Computed values

crystal; theory; energy difference ΔE with respect to the starting configuration [eV]
Si: silicon with 1 C and 3 O added, and 1 Si removed, structure f692e9; PBEsol; -0.65